* LiFeH4 (Cmmm, orthorhombic): r2SCAN+rVV10 DOS near E_F (about ±0.2 eV) 0.104 states/eV per atom, spin polarization around the Fermi energy -47.12 %, maximum local spin moment 2.012 μ_B
* Sr2RuNbO6 (I4/m, tetragonal): PBE DOS near E_F (about ±0.2 eV) 0.336 states/eV per atom, spin polarization around the Fermi energy -85.58 %, maximum local spin moment 0.768 μ_B